Crystal, Symmetry, Functional, Formation energy [eV per atom]
MgHfAgB₃, #164, DFT-r2SCAN, -0.58